Simulation summary

Compound	Symmetry	System	Theory	Remark	Result
ferroelectric orthorhombic (Pca2_1) Hf$_{0.5}$Zr$_{0.5}$O$_2$(111) sandwiched between short-circuited Pt(111) electrodes	-	6 cation planes thick, ordered alloy, fcc Pt strained to fit the film, abrupt single-domain model, polarization counted from cubic fluorite, with 1/2 O removed and 1/2 N added for each outermost cation at its top interface, polarized toward the top interface	r2SCAN+rVV10	not checked against measurements; an electrode reconstructed; an energy is sensitive to the k-mesh; an electrode reconstructed in the reference capacitor; includes any change in the interface's reconstruction	energy change from the stoichiometric interface (relative to O2 and N2 at 0 K, uncorrected) 3.43 eV per O replaced
gaseous NiI2	-	name: nickel diiodide	binary-encounter-Bethe (BEB) theory on G0W0 levels//ωB97X-D3(BJ)	not checked against measurements	peak total electron-impact ionization cross section 13.6 Å²; electron energy at the peak of the ionization cross section 61 eV
H at an interstitial site in amorphous In-Si oxide (In:Si = 14:1 at. ratio)	-	Fermi energy at E$_C$, chemical potential set by ½H$_2$	DD-PBE0	a learned potential made the glass; not checked against measurements	standard deviation over sites of the formation energy (charge +1) 0.16 eV; standard deviation over sites of the formation energy (charge -1, counting only the hydride at -1) 0.30 eV
HfF$_4$(100) surface with one added formula unit of HfF$_4$	-	reaction Hf* + 4 F* + 2 H2(g) → HfH2F2(g) + 2 HF(g) at the added Hf atom (originally bonded to 6 F), 1.52 nm² surface cell	ωB97M-V//r2SCAN+rVV10	r2SCAN+rVV10 missed its lab check on which materials etch	overall reaction energy per atom removed 6.36 eV
hydroxylated (0001) slab of hexagonal La$_2$O$_3$ (OH coverage: 10.0 nm⁻²)	-	C atom (in C2H5Al; bonded to 2 H, C and Al) of the adsorbed product of the step O-H* + O-AlEt2* → (O)2AlEt* + C2H6 (earlier: AlEt3 monomer binds at O-H and loses Et as C2H6), adsorbate coverage of 0.83 per nm²	PBEsol ΔSCF on r2SCAN+rVV10 geometries	not checked against measurements; one of several forms of this termination; the surface is metastable, as it has a lower form; the product may have lower forms; a little less sure, as it converged slowly	core-level C 1s binding-energy shift (relative to C bonded to 2 H, C and Al in gaseous AlEt3) -2.10 eV
gaseous Ru(SiHCl2)Cl3	-	-	PW6B95-D3(BJ)//ωB97X-D3(BJ)	-	energy of the singlet relative to the triplet 1.0 kJ/mol
SiCl$_3$⁺ + ZnCl + 2e⁻ fragmentation channel of gas-phase Zn(SiCl$_3$)Cl under electron impact	-	-	CCSD(T)//ωB97X-D3(BJ)	not checked against measurements	thermochemical threshold energy at 0 K 11.00 eV
gaseous Cu(acac)(py)	-	name: (acetylacetonato)(pyridine)copper	ωB97M-V//ωB97X-D3(BJ)	-	change in the cation's energy on relaxing from the neutral's geometry -0.48 eV
amorphous InGaO_x (In/Ga = 2/1)	-	In atom (bonded to 6 O; 3.99 Å from the defect) at an O vacancy (charge +2; the missing O was bonded to 3 In; nearest metals In at 2.2 Å, In at 2.3 Å, In at 2.5 Å, In at 3.4 Å and In at 3.4 Å)	LAK on r2SCAN geometries	such values missed their lab check, which had only other elements; a learned potential made the glass	quadrupole coupling C_Q of ¹¹⁵In -197 MHz
SiBrN(CH$_3$)$_2$* dissociation to SiN(CH$_3$)$_2$* + Br* over Si-terminated HfSi(210) (lattice constants b < c < a)	-	-	rev-vdW-DF2	this method missed its lab check	activation barrier from the adsorbed reactant 0.04 eV
wurtzite gallium nitride	#186	manganese-fluorine pair (Mn$_{\mathrm{Ga}}$–F$_{\mathrm{i}}$), charge -1, spin 2, about Cs symmetry, nucleus: F with 1 Mn at 1.82 Å and 2 Ga at 2.04 Å, part of the defect, 1.82 Å from the atom with the most spin	HSE06	in a test radical the isotropic part was over 25% off the all-electron value	isotropic ¹⁹F hyperfine coupling a 3.94 MHz; axial ¹⁹F hyperfine coupling b (A∥ = a + 2b) -10.8 MHz
wurtzite aluminum nitride	-	lithium-sulfur pair (Li$_{\mathrm{Al}}$–S$_{\mathrm{N}}$), charge -1, atom: S with 1 Li at 2.18 Å and 3 Al at 2.18 to 2.21 Å, part of the defect	PBEsol ΔSCF on r2SCAN geometries	such values missed their lab check, which had only other elements	core-level S 2p binding-energy shift (relative to S on N's site at charge +1) -1.55 eV